Formula & System & Functional & Remark & Result \\
\hline
a free-standing (001) film of 2 cation layers cut from polar orthorhombic (Pca21) ZrO2 & polar axis c, with 2 H2O taken up on each face per 27 Å² cell, faces named by its polarization as cut & r2SCAN+rVV10 & not checked against measurements; the film left that phase as it relaxed, and what it became depends on the search & distance between cation planes 1 and 2, counting from the positively polarised side 2.701 Å \\
vacuum-separated HfO₂ (110) slab containing 8 cation planes and constructed from the non-centrosymmetric orthorhombic structure (space group Pca2_1) & unpassivated film, in-plane lattice biaxially strained by +3%, c is the polar axis & r2SCAN+rVV10 & not checked against measurements & cation interlayer distance d_1,2, counted from the surface and averaged over the two sides of the slab 1.207 Å; cation interlayer distance d_2,3, counted from the surface and averaged over the two sides of the slab 2.229 Å; cation interlayer distance d_3,4, counted from the surface and averaged over the two sides of the slab 1.410 Å; cation interlayer distance d_4,5, counted from the surface and averaged over the two sides of the slab 2.127 Å \\